gaseous Pt(CH3)4 | ωB97X-D3(BJ) | electric dipole moment: 0.42 D
gaseous GaMe3(C2H4) | PBE0-D3(BJ) | molecular dipole moment: 1.54 D | HOMO level: -7.15 eV | calculated HOMO-LUMO energy gap: 6.46 eV | zero point energy: 420.2 kJ/mol | S°_298: 450 J/(mol K) | strongest IR band position (harmonic): 1007 cm⁻¹
an isolated pair of neutral C and Si atoms, lowest electronic state found, positive if the Si end is positive | scalar-relativistic r²SCAN | dipole moment at a separation of 0.3 Å: -1.21 D | dipole moment at a separation of 0.35 Å: -0.93 D | dipole moment at a separation of 0.4 Å: -0.78 D | dipole moment at a separation of 0.45 Å: -0.67 D | dipole moment at a separation of 0.5 Å: -0.53 D | dipole moment at a separation of 0.6 Å: -0.14 D
an isolated pair of neutral Ge and Ir atoms, lowest electronic state found, positive if the Ir end is positive | scalar-relativistic r²SCAN | dipole moment at a separation of 0.8 Å: -1.96 D | dipole moment at a separation of 0.9 Å: -1.46 D | dipole moment at a separation of 1 Å: -0.89 D | dipole moment at a separation of 1.1 Å: -2.17 D | dipole moment at a separation of 1.2 Å: -1.66 D | dipole moment at a separation of 1.3 Å: -1.34 D
two-atom system of uncharged As and Xe in free space, lowest state identified, negative values mean the xenon end is negative | scalar-relativistic r²SCAN | dipole moment at a separation of 1.3 Å: 2.33 D | dipole moment at a separation of 1.4 Å: 2.56 D | dipole moment at a separation of 1.5 Å: 2.79 D | dipole moment at a separation of 1.6 Å: 3.00 D | dipole moment at a separation of 1.8 Å: 3.30 D | dipole moment at a separation of 2 Å: 3.40 D
gaseous Ti(NMe2)4(NH2Me) | PBE0-D3(BJ) | molecular dipole moment: 3.25 D | HOMO level: -5.15 eV | calculated HOMO-LUMO energy gap: 4.70 eV | zero point energy: 1032.2 kJ/mol | S°_298: 677 J/(mol K) | strongest IR band position (harmonic): 2951 cm⁻¹
gaseous TaH2, name: tantalum dihydride | ωB97M-V without VV10//ωB97X-D3(BJ) (remark: a ground state's spin is unsure) | electric dipole moment: 1.91 D
gaseous HfCl(OMe)3 | PBE0-D3(BJ) | molecular dipole moment: 3.51 D | HOMO level: -7.99 eV | calculated HOMO-LUMO energy gap: 7.58 eV | zero point energy: 329.4 kJ/mol | S°_298: 497 J/(mol K) | strongest IR band position (harmonic): 1224 cm⁻¹
gaseous SiH2I2, name: diiodosilane | ωB97M-V without VV10//ωB97X-D3(BJ) | electric dipole moment: 0.82 D
gaseous SiCl2 | PBE0-D3(BJ) | μ: 0.90 D | HOMO energy: -7.79 eV | calculated HOMO–LUMO energy gap: 4.89 eV | zero-point vibration energy: 7.3 kJ/mol | absolute entropy at 298 K and standard pressure: 282 J/(mol K)
gaseous Y(dmae)3, dmae: 2-dimethylaminoethoxo | PBE0-D3(BJ) | molecular dipole moment: 3.15 D | HOMO level: -6.24 eV | calculated HOMO-LUMO energy gap: 5.91 eV | zero point energy: 1137.6 kJ/mol | S°_298: 671 J/(mol K) | strongest IR band position (harmonic): 2969 cm⁻¹
gaseous In(OtBu) | PBE0-D3(BJ) | molecular dipole moment: 1.42 D | HOMO level: -6.63 eV | calculated HOMO-LUMO energy gap: 5.30 eV | zero point energy: 326.1 kJ/mol | S°_298: 382 J/(mol K) | strongest IR band position (harmonic): 1229 cm⁻¹
gaseous GaH2(nPr) | PBE0-D3(BJ) | molecular dipole moment: 0.91 D | HOMO level: -7.48 eV | calculated HOMO-LUMO energy gap: 6.13 eV | zero point energy: 278.5 kJ/mol | S°_298: 345 J/(mol K) | strongest IR band position (harmonic): 1956 cm⁻¹
gaseous WFCl, name: chlorofluorotungsten | ωB97M-V without VV10//ωB97X-D3(BJ) (remark: a ground state's spin is unsure) | electric dipole moment: 0.62 D
an isolated pair of neutral Ru and Sb atoms, lowest electronic state found, positive if the Sb end is positive | scalar-relativistic r²SCAN | dipole moment at a separation of 0.8 Å: 2.21 D | dipole moment at a separation of 0.9 Å: 0.92 D | dipole moment at a separation of 1 Å: 0.73 D | dipole moment at a separation of 1.1 Å: 0.73 D | dipole moment at a separation of 1.2 Å: 0.37 D | dipole moment at a separation of 1.3 Å: 0.61 D
gaseous CHCCHCCHCHO | PBE0-D3(BJ) | μ: 3.16 D | HOMO energy: -7.44 eV | calculated HOMO–LUMO energy gap: 5.52 eV | zero-point vibration energy: 198.6 kJ/mol | absolute entropy at 298 K and standard pressure: 353 J/(mol K)
gaseous WSF, name: fluorosulfidotungsten | ωB97M-V without VV10//ωB97X-D3(BJ) | electric dipole moment: 1.52 D
two-atom system of uncharged S and K in free space, lowest state identified, negative values mean the potassium end is negative | scalar-relativistic r²SCAN | dipole moment at a separation of 0.45 Å: 3.27 D | dipole moment at a separation of 0.5 Å: 3.06 D | dipole moment at a separation of 0.6 Å: 3.08 D | dipole moment at a separation of 0.7 Å: 2.36 D | dipole moment at a separation of 0.8 Å: 1.91 D | dipole moment at a separation of 0.9 Å: 1.88 D
gaseous Ga(dmae), name: (2-dimethylaminoethoxo)gallium | ωB97M-V without VV10//ωB97X-D3(BJ) | electric dipole moment: 4.26 D
gaseous WI5, name: tungsten pentaiodide | ωB97M-V without VV10//ωB97X-D3(BJ) | electric dipole moment: 2.26 D
gaseous CF2CFCF2, name: pentafluoroallyl radical | ωB97M-V without VV10//ωB97X-D3(BJ) | electric dipole moment: 0.33 D
an isolated pair of neutral C and P atoms, lowest electronic state found, positive if the P end is positive | scalar-relativistic r²SCAN | dipole moment at a separation of 1.3 Å: 0.80 D | dipole moment at a separation of 1.4 Å: 0.83 D
gaseous VCl3(NCO) | PBE0-D3(BJ) | molecular dipole moment: 0.17 D | HOMO level: -7.94 eV | calculated HOMO-LUMO energy gap: 3.19 eV | zero point energy: 46.3 kJ/mol | S°_298: 415 J/(mol K) | strongest IR band position (harmonic): 2344 cm⁻¹
two-atom system of uncharged Cr and Te in free space, lowest state identified, negative values mean the tellurium end is negative | scalar-relativistic r²SCAN | dipole moment at a separation of 0.7 Å: 0.12 D | dipole moment at a separation of 0.8 Å: -3.01 D | dipole moment at a separation of 0.9 Å: -3.01 D | dipole moment at a separation of 1 Å: -2.24 D | dipole moment at a separation of 1.1 Å: -0.80 D | dipole moment at a separation of 1.2 Å: -0.54 D
gaseous MoO2ClF | ωB97X-D3(BJ) | electric dipole moment: 0.95 D
gaseous RhH(PF3), name: hydrido(trifluorophosphine)rhodium | ωB97M-V without VV10//ωB97X-D3(BJ) | electric dipole moment: 3.50 D
gaseous InCl2(hmds), hmds: bis(trimethylsilyl)amido | PBE0-D3(BJ) | molecular dipole moment: 3.34 D | HOMO level: -7.26 eV | calculated HOMO-LUMO energy gap: 5.34 eV | zero point energy: 604.6 kJ/mol | S°_298: 635 J/(mol K) | strongest IR band position (harmonic): 991 cm⁻¹
gaseous AlH2(EtCp) | PBE0-D3(BJ) | μ: 1.92 D | HOMO energy: -6.31 eV | calculated HOMO–LUMO energy gap: 6.07 eV | zero-point vibration energy: 403.8 kJ/mol | absolute entropy at 298 K and standard pressure: 388 J/(mol K)
two-atom system of uncharged Mn and Kr in free space, lowest state identified, negative values mean the krypton end is negative | scalar-relativistic r²SCAN | dipole moment at a separation of 0.6 Å: 2.70 D | dipole moment at a separation of 0.7 Å: 1.85 D | dipole moment at a separation of 0.8 Å: 0.63 D | dipole moment at a separation of 0.9 Å: 0.17 D | dipole moment at a separation of 1 Å: 0.57 D | dipole moment at a separation of 1.1 Å: -0.38 D
gaseous InMe2(NHiPr) | PBE0-D3(BJ) | molecular dipole moment: 0.60 D | HOMO level: -6.03 eV | calculated HOMO-LUMO energy gap: 5.49 eV | zero point energy: 473.7 kJ/mol | S°_298: 462 J/(mol K) | strongest IR band position (harmonic): 1197 cm⁻¹
gaseous HfCp2Me, name: bis(cyclopentadienyl)(methyl)hafnium | ωB97M-V without VV10//ωB97X-D3(BJ) | electric dipole moment: 1.65 D
gaseous [Ga(CF3)3]2 | PBE0-D3(BJ) | molecular dipole moment: 0.77 D | HOMO level: -9.38 eV | calculated HOMO-LUMO energy gap: 7.13 eV | zero point energy: 216.5 kJ/mol | S°_298: 809 J/(mol K) | strongest IR band position (harmonic): 1128 cm⁻¹